formula & space group & case & theory & remark & result \\
\hline
MgRh2BiO6 & R3 & N substituting for O (3-fold site), 1 in 24 & GGA-PBEsol & - & electronic density of states near the Fermi level (within about 0.4 eV) 0.300 states/eV per atom \\
SnHg3Se4 & I-42m & (100) surface, 6.3 Å film & HSE06 & - & theoretical band gap 2.32 eV \\
GaSi$_{2}$Y$_{2}$ (100) & Immm, No. 71 & 6.0 Å thick & HISS & - & theoretical band gap 0.00 eV \\
Mg$_{4}$Ni$_{3}$O$_{8}$Zn & P$\bar{6}$m2, No. 187 & - & HISS & - & average volume per atom 10.9 Å3/atom \\
CaP$_{3}$Rh$_{4}$ & P4/mmm, No. 123 & neutral V$_{P}$ (8-fold site), 32 atoms per supercell & SCAN & - & electronic density of states near the Fermi level (within about 0.4 eV) 0.321 states/eV per atom \\
Ni$_{2}$SbSc & Fm$\bar{3}$m, No. 225 & Si$_{Sb}$, on 1 of 8 sublattice sites & optB88-vdW & - & electronic density of states near the Fermi level (within about 0.4 eV) 0.533 states/eV per atom \\
ordered W$_{0.5}$Mo$_{0.5}$S$_{1.5}$Se$_{0.5}$ & Pmc2$_{1}$, No. 26 & 2D slab, 3 layers thick & HSE06+D3 & - & theoretical E$_{g}$ (direct) 1.528 eV \\
AlAsIn$_{2}$P$_{2}$ & P3m1, No. 156 & - & HISS & - & theoretical largest energy gap near the Fermi level 1.868 eV; theoretical HOMO-LUMO energy gap ΔE$_{HL}$ 1.868 eV \\
CGaHf$_{2}$ (11$\bar{2}$0) & R$\bar{3}$m, No. 166 & 4.9 Å thick & r²SCAN & - & specific surface energy 2.52 J/m2 \\
Ca4RhAg3 & R-3m & (10-10) surface, 4.4 Å film & GGA-PBEsol & doubtful & electronic density of states near the Fermi level (within about 0.2 eV) 0.560 states/eV per atom \\
Ir4CuAl5 & P4/mmm & (110) surface, 8.4 Å film & r²SCAN & - & specific surface energy 1.93 J/m2 \\
LaNPRh (100) & P4/nmm, No. 129 & 7.8 Å thick & HSE06 & - & theoretical band gap 0.00 eV \\
K$_{2}$Ni$_{3}$S$_{4}$ (010) & Fddd, No. 70 & 5.0 Å thick & HSE06 & - & largest local spin magnetic moment μ$_{spin}$ 0.836 Bohr magnetons \\
In$_{4}$PdPt$_{3}$ & Im$\bar{3}$m, No. 229 & - & r²SCAN-L & - & electronic density of states near the Fermi level (within about 0.4 eV) 0.356 states/eV per atom; excess enthalpy over a mechanical mixture of Pm$\bar{3}$m PdIn and Pm$\bar{3}$m PtIn -5.471 meV per atom \\
O$_{3}$TiZn (001) & P$\bar{1}$, No. 2 & 10.0 Å thick & rigid-ion Morse (force field) & - & specific surface energy 0.91 J/m2 \\
Ag$_{4}$Ti (100) & I4/m, No. 87 & 9.6 Å thick & vdW-DF-cx & - & work function φ 4.23 eV \\
KNiAu3C6N6 & P312 & B substituting for C, 1 in 12 & HSE06 & - & c lattice constant 7.492 Å; mean dopant–nearest-neighbour distance 1.298 Å; relative variation of the volume per atom -1.052 % \\
LaPdCuSn2 & P4/nmm & - & r²SCAN & - & lattice constant a 4.527 Å; c lattice constant 10.80 Å; ρ 8.192 g/cm3; nearest-neighbor distance averaged over all atoms 2.796 Å; minimum atomic pair distance r$_{min}$ 2.623 Å \\
CaMg$_{2}$Rh & Cmcm, No. 63 & neutral V$_{Mg}$, 32-atom simulation cell, with respect to the elemental phases & MACE-MPA-0 (machine-learned potential) & - & E$_{form}$ 1.57 eV \\
LiH3SO & C2/m & - & r²SCAN+D3(BJ) & - & heat of formation -0.90 eV/atom \\
Co$_{2}$Ga$_{3}$RhZr$_{3}$ (10$\bar{1}$0) & P$\bar{6}$2m, No. 189 & 6.0 Å thick & HSEsol & - & electronic density of states near the Fermi level (within about 0.2 eV) 0.817 states/eV per atom \\
Au$_{2}$GdSi$_{2}$ & P4/nmm, No. 129 & - & r²SCAN & - & electronic density of states near the Fermi level (within about 0.4 eV) 0.301 states/eV per atom; spin polarisation of the electronic states near the Fermi level -2.70 %; largest local spin magnetic moment μ$_{spin}$ 6.803 Bohr magnetons \\
BaSr2Ga2Al3 & P63/mmc & Hg substituting for Ga, 1 in 8 & r²SCAN+D3(BJ)-ATM & - & electronic density of states near the Fermi level (within about 0.4 eV) 0.387 states/eV per atom \\
Sc6Sb5Se & C2/m & (010) surface, 12.2 Å film & GGA-PBEsol & - & electronic density of states near the Fermi level (within about 0.2 eV) 0.469 states/eV per atom \\